Computed values

| Crystal | Space group | System | Method | Remark | Result |
|---|---|---|---|---|---|
| SnSe | - | ultrathin sheet, +1.5% equibiaxial in-plane strain | GGA-PBE | - | strain energy per atom 4.454 meV/atom; mean normal membrane stress (tension positive) 0.986 N/m |
| HgZn2Sn | F-43m, no. 216 | - | GGA-PBEsol | - | DOS near EF (about ±0.2 eV) 0.381 states/eV per atom; average electron speed at the Fermi level 11.37 10⁵ m/s |
| CoFeF5 | P21/c, no. 14 | - | PBE+U | - | unit-cell parameter a 5.303 angstrom; b lattice parameter 9.880 angstrom; c-axis lattice parameter 7.655 angstrom; interaxial angle β in the conventional cell 107.3 degrees |
| NbWAsP3 | Cm | - | GGA-PBEsol | - | DOS near EF (about ±0.2 eV) 0.401 states/eV per atom |
| Sb2GeO5 | Cmc21 | - | MACE-MPA-0+D3(BJ) (machine-learned potential) | - | VRH shear modulus G 27.91 GPa; Young's modulus (Voigt–Reuss–Hill average) 72.28 GPa; ν_VRH 0.295; longitudinal sound speed in the polycrystalline material 4.105 km/s; transverse wave speed cT in a polycrystalline solid 2.215 km/s; elastic Debye temperature θD 302.2 K |
| Al3InP4 | P-43m | P-42m order | MACE-MPA-0 (machine-learned potential) | - | average volume per atom 22.1 Å³/atom |
| Ba2TiSnO6 | P4/mmm | -2.25% biaxial strain in the (001) plane | rigid-ion Morse (force field) | - | average volume per atom 13.1 Å³/atom |
| InAlN2 | P3m1, no. 156 | - | MACE-MPA-0 (machine-learned potential) | - | average volume per atom 13.2 Å³/atom |
| In3GaAl3Sb7 | R3m | - | SCAN | - | calculated band gap Eg 0.00 eV |
| Sr3Zr2HfO9 | P-3m1, no. 164 | - | PW91 | doubtful: it includes the strain energy of another functional's geometry | ΔEf -3.53 eV per atom |
| Zr3HfO8 | Pmm2, no. 25 | - | r²SCAN | doubtful | hole effective mass (harmonic mean over directions) 1.598 m_0 |
| SnCSi2O8 | C2, no. 5 | P = 6 GPa | GGA-PBE | - | average volume per atom 11.2 Å³/atom |